4H-carborundum, complex formed by substitutional magnesium on the silicon site and substitutional boron on the carbon site, hk configuration, Si(h) and C(k) sites, total magnetic moment 1 μ_B for q = 0 and 0 μ_B for q = -1 / DD-r2SCAN (remark: one charge is never the lowest (negative U); such barriers missed their lab check, and real ones can be far lower) / Marcus barrier for hole capture in charge state -1 0.15 eV
gallium mononitride (GaN), complex formed by substitutional lithium on the gallium site and substitutional iron on the gallium site, charge -2, Cs symmetry, local vibrational mode: the 3rd highest of 9, mainly a stretch of N-Li, in a phonon gap / r2SCAN (remark: its lab check passed, but had no case like this) / Δω_harm (¹⁴N → ¹⁵N at an N site 2.02 Å from the defect Li) -3.9 cm⁻¹
pre-reaction complex of the gas-phase protolysis RhCl(PF₃)₂ + (CH₃)₃CNH₂ → Rh((CH₃)₃CNH)(PF₃)₂ + HCl, spin multiplicity 1 / ωB97X-D3(BJ) / relative entropy at 298 K and 1 bar (vs. separated reactants) -192.1 J/(mol K) / sum of Hirshfeld charges on the atoms of the first reactant -0.24 e
(0001) face of wurtzite-structure ZnO after hydroxylation, carrying 5.6 OH bridges per nm², Si atom (in SiH3; bonded to 3 H, and to O of the surface) of reacted SiH4 (split into SiH3 (on O) and H (on Zn)), adsorbed at an areal density of 0.92/nm² / PBEsol ΔSCF on r2SCAN+rVV10 geometries (remark: not checked against measurements; the slab has an unscreened polarization field; other products may be lower) / XPS chemical shift of Si 2p3/2 vs. Si bonded to 4 H in SiH₄(g) -3.24 eV
amorphous In-Ga-Zn oxide (In:Ga:Zn = 3:1:1), Ga atom (neighbours O at 1.80, 1.84, 1.87 and 1.92 Å; nearest metal Zn at 2.91 Å; 5.99 Å from the defect) at an O vacancy holding one H (charge 0; as H on metal; the missing O was bonded to 2 In and 2 Zn; nearest metals Zn at 1.8 Å, In at 2.1 Å, Zn at 2.5 Å, In at 2.5 Å and Zn at 3.7 Å) / LAK on r2SCAN geometries (remark: not checked against measurements; a learned potential made the glass; it may ionize in a larger cell; the isotropic part lacks core polarization; this form is never the stable one in HSE06) / Fermi contact term of the ⁶⁹Ga nucleus 142 MHz / gallium-69 principal hyperfine value of least magnitude 137 MHz / intermediate-magnitude principal component of the gallium-69 hyperfine interaction 138 MHz / principal ⁶⁹Ga hyperfine coupling constant of largest magnitude 150 MHz
bare Au(111), ordered monolayer of the thiol C6H5F9S (R-SH → RS* + ½ H2, R = 1H,1H,2H,2H-perfluorohexyl), 3.43 molecules per nm², 1 per cell / BEEF-vdW on rev-vdW-DF2 geometries (remark: this kind of calculation missed its lab check; without the metal adatoms that real thiolates bind; such changes were mostly too negative; without the herringbone reconstruction) / work function shift ΔΦ on coating 0.42 eV
Hf_Si near the HfO₂/Si(001) interface, 0.4 Å deep in amorphous HfO₂, measured from interface 2, the lower (001) face of Si, at a site with 2 O and 2 Si nearest neighbours / HISS (remark: one site in one model; includes a wider rearrangement of the stack; not converged with the cell's size; the same calculation in HSE06 missed its lab check) / disproportionation energy U_eff for 2 D^q → D^(q+1) + D^(q−1), q = +1 0.64 eV
dangling bond on a Ge atom bonded to three O, with Cl added, near the interface of GeO₂ on Ge(001), 3.6 Å from interface 2 on the amorphous GeO₂ side / HSE06 (remark: one site in one model) / total spin magnetic moment (q = 0) 0.00 Bohr magnetons / d_min of the Cl atom (bond to Ge, q = 0) 2.090 Å / intrinsic atomic orbital charge, Cl atom, q = 0 -0.23 e
NH₂/H-terminated AlN(101̄0) (one NH₂ on each surface Al, one H on each surface N), band of the symmetric N-H stretch of hydrogen-bonded NH2 bonded to Al and Hf (one mode per cell) at the reacting site after the step N-H* + N-Hf(NH2)3* → (N)2Hf(NH2)2* + NH3 (earlier: HfCl4 binds at N-H and loses Cl as HCl, then NH3 replaces the grafted group's Cl with NH2, releasing HCl (three times)), 0.9 nm² surface cell / r2SCAN+rVV10 (remark: not checked against measurements; the product may have lower forms) / surface-normal component of the infrared intensity per cell 0.1 km/mol
diamond(111), with one H on each top C atom, ordered monolayer of the alkene C8H8 (C-H* + R-CH=CH2 → C-CH2CH2R*, R = phenyl) / rev-vdW-DF2 (remark: this kind of calculation missed its lab check) / optimal packing density among 3.65, 4.56 and 5.21 (lowest energy per molecule) 4.56 molecules/nm²
α-quartz silicon(IV) oxide, complex formed by substitutional zirconium on the silicon site and substitutional zirconium on the silicon site, total spin moment of 1 μB in the +1 charge state and 0 μB in the 0 charge state / HISS (remark: it has rearranged away from the named sites; the pair isn't bound at some charges; one vibration describes it poorly; from an extrapolated curve; such values missed their lab check) / Huang-Rhys parameter for charge state +1, from the relaxed geometry of charge state 0 92
V_O with 2 added H near the a-La₂O₃/a-HfO₂ interface, 0.5 Å from interface 1 on the amorphous HfO₂ side / r2SCAN (remark: one site in one model; the glass itself may hold the carrier; the same calculation in HSE06 missed its lab check) / (0/-2) charge transition level above the VBM of amorphous La₂O₃ 3.59 eV